At the DFT-r2SCAN level, monoclinic PPdSi in No. 12 shows an average Bader volume of Pd of 20.8 Å^3, an average Bader volume of Si of 10.3 Å^3 and an average Bader volume of P of 21.6 Å^3.
According to r²SCAN+rVV10, trigonal NbS₂Se₄Ta₂ in No. 156 has an average Bader volume of Ta of 13.8 Å^3, an average Bader volume of Nb of 13.0 Å^3, an average Bader volume of Se of 26.7 Å^3 and an average Bader volume of S of 25.6 Å^3.
At the DFT-r2SCAN level, orthorhombic Ga₅La₆Zn in No. 71 shows an average Bader volume of La of 24.9 Å^3, an average Bader volume of Zn of 26.0 Å^3 and an average Bader volume of Ga of 29.3 Å^3.
According to DFT-r2SCAN, hexagonal Hg₅Ra in No. 191 has an average Bader volume of Ra of 31.4 Å^3 and an average Bader volume of Hg of 29.5 Å^3.
According to r²SCAN+rVV10, rhombohedral As₃Cd₄Rb in No. 166 has an average Bader volume of Rb of 28.2 Å^3, an average Bader volume of Cd of 22.8 Å^3 and an average Bader volume of As of 31.5 Å^3.
At the DFT-r2SCAN level, Rh2TiGa in I4/mmm shows an average Bader volume of Rh of 17.5 Å^3, an average Bader volume of Ti of 9.0 Å^3 and an average Bader volume of Ga of 12.1 Å^3.
At the DFT-r2SCAN level, cubic Ba₆In₂OPt in No. 225 shows an average Bader volume of Ba of 32.6 Å^3, an average Bader volume of Pt of 36.4 Å^3, an average Bader volume of In of 68.4 Å^3 and an average Bader volume of O of 16.5 Å^3.
At the DFT-r2SCAN level, BaBi2Ta2O9 in I4/mmm shows an average Bader volume of Ba of 19.9 Å^3, an average Bader volume of Bi of 19.0 Å^3, an average Bader volume of Ta of 9.0 Å^3 and an average Bader volume of O of 12.9 Å^3.
According to r²SCAN+rVV10, orthorhombic AgNpS₄Y in No. 74 has an average Bader volume of Ag of 23.5 Å^3, an average Bader volume of Y of 14.3 Å^3, an average Bader volume of Np of 19.2 Å^3 and an average Bader volume of S of 29.7 Å^3.
According to DFT-r2SCAN, orthorhombic CrLaMg₂N₄ in No. 31 has an average Bader volume of La of 20.7 Å^3, an average Bader volume of Mg of 5.4 Å^3, an average Bader volume of Cr of 8.1 Å^3 and an average Bader volume of N of 17.8 Å^3.
At the r²SCAN+rVV10 level, orthorhombic K₂S₂SeTi in No. 63 shows an average Bader volume of K of 21.7 Å^3, an average Bader volume of Ti of 9.8 Å^3, an average Bader volume of Se of 44.5 Å^3 and an average Bader volume of S of 31.2 Å^3.
According to r²SCAN+rVV10, monoclinic Cl₆PbZr in No. 12 has an average Bader volume of Pb of 24.2 Å^3, an average Bader volume of Zr of 11.7 Å^3 and an average Bader volume of Cl of 31.8 Å^3.
According to DFT-r2SCAN, pyrochlore O₇Sm₂Tc₂ has an average Bader volume of Sm of 14.8 Å^3, an average Bader volume of Tc of 11.0 Å^3 and an average Bader volume of O of 12.5 Å^3.
At the DFT-r2SCAN level, alpha-dibismuth trimolybdenum dodecaoxide shows an average Bader volume of Bi of 17.8 Å^3, an average Bader volume of Mo of 9.6 Å^3 and an average Bader volume of O of 14.4 Å^3.
According to DFT-r2SCAN, Nb3CSe3 in P21/m has an average Bader volume of Nb of 13.1 Å^3, an average Bader volume of C of 12.0 Å^3 and an average Bader volume of Se of 25.0 Å^3.
At the DFT-r2SCAN level, tetragonal AuHf₂Si₂ in No. 127 shows an average Bader volume of Hf of 14.0 Å^3, an average Bader volume of Au of 22.5 Å^3 and an average Bader volume of Si of 16.9 Å^3.
At the DFT-r2SCAN level, rhombohedral MgAl₂O₄ (magnesium aluminium oxide) in No. 160 shows an average Bader volume of Mg of 4.8 Å^3, an average Bader volume of Al of 3.3 Å^3 and an average Bader volume of O of 13.7 Å^3.
According to DFT-r2SCAN, monoclinic Al₄Lu₂O₁₅Sr₆ in No. 5 has an average Bader volume of Sr of 16.7 Å^3, an average Bader volume of Lu of 11.5 Å^3, an average Bader volume of Al of 3.6 Å^3 and an average Bader volume of O of 16.2 Å^3.
At the r²SCAN+rVV10 level, C4H6MnN6O3 in P21/c shows an average Bader volume of Mn of 10.0 Å^3, an average Bader volume of C of 7.0 Å^3, an average Bader volume of O of 17.7 Å^3, an average Bader volume of N of 18.6 Å^3 and an average Bader volume of H of 2.0 Å^3.
At the DFT-r2SCAN level, orthorhombic S₅TiY₂ in No. 62 shows an average Bader volume of Y of 14.0 Å^3, an average Bader volume of Ti of 9.2 Å^3 and an average Bader volume of S of 23.5 Å^3.
According to DFT-r2SCAN, orthorhombic GaPtScZr in No. 38 has an average Bader volume of Sc of 11.0 Å^3, an average Bader volume of Zr of 15.6 Å^3, an average Bader volume of Pt of 27.6 Å^3 and an average Bader volume of Ga of 22.0 Å^3.
According to DFT-r2SCAN, La5PdAg2 in Pbam has an average Bader volume of La of 27.4 Å^3, an average Bader volume of Pd of 33.2 Å^3 and an average Bader volume of Ag of 34.0 Å^3.
According to DFT-r2SCAN, Ba4Y3F17 in P1 has an average Bader volume of Ba of 22.6 Å^3, an average Bader volume of Y of 11.7 Å^3 and an average Bader volume of F of 13.7 Å^3.
At the DFT-r2SCAN level, tetragonal Pt₂SrTi₂ in No. 139 shows an average Bader volume of Sr of 18.5 Å^3, an average Bader volume of Ti of 11.6 Å^3 and an average Bader volume of Pt of 31.4 Å^3.
At the r²SCAN+rVV10 level, orthorhombic As₂Ca₂Mg in No. 36 shows an average Bader volume of Ca of 15.0 Å^3, an average Bader volume of Mg of 6.8 Å^3 and an average Bader volume of As of 44.1 Å^3.
According to DFT-r2SCAN, tetragonal Al₅ScTi₂ in No. 139 has an average Bader volume of Sc of 11.5 Å^3, an average Bader volume of Ti of 12.9 Å^3 and an average Bader volume of Al of 19.1 Å^3.
According to r²SCAN+rVV10, stibnite diantimony trisulfide in No. 62 has an average Bader volume of Sb of 21.9 Å^3 and an average Bader volume of S of 26.6 Å^3.
At the r²SCAN+rVV10 level, monoclinic HfNaSe₄V in No. 8 shows an average Bader volume of Na of 10.0 Å^3, an average Bader volume of Hf of 12.9 Å^3, an average Bader volume of V of 10.8 Å^3 and an average Bader volume of Se of 33.6 Å^3.
At the DFT-r2SCAN level, monoclinic InPd₂Si in No. 14 shows an average Bader volume of Pd of 18.1 Å^3, an average Bader volume of In of 18.2 Å^3 and an average Bader volume of Si of 12.5 Å^3.
According to DFT-r2SCAN, trigonal Ac₂AsH₂I in No. 164 has an average Bader volume of Ac of 25.4 Å^3, an average Bader volume of As of 34.0 Å^3, an average Bader volume of H of 10.6 Å^3 and an average Bader volume of I of 42.8 Å^3.
At the DFT-r2SCAN level, rhombohedral Cu₂SnSr in No. 166 shows an average Bader volume of Sr of 21.3 Å^3, an average Bader volume of Cu of 19.5 Å^3 and an average Bader volume of Sn of 31.0 Å^3.
According to r²SCAN+rVV10, monoclinic Cl₄FRb in No. 15 has an average Bader volume of Rb of 26.1 Å^3, an average Bader volume of Cl of 27.8 Å^3 and an average Bader volume of F of 16.2 Å^3.